Cl5Fr2NbSe [I4mm] by r²SCAN (remark: without LO-TO splitting) -> highest zone-center phonon 339 cm⁻¹
Na2Pd3Se4 [Fmmm] by r²SCAN -> formation energy -0.66 eV per atom
Cu3Ni [Pm-3m] by r²SCAN (remark: without LO-TO splitting) -> highest zone-center phonon 270 cm⁻¹
Ba2LiO4Sc [P4/mmm] by HSE06 -> theoretical band gap 3.18 eV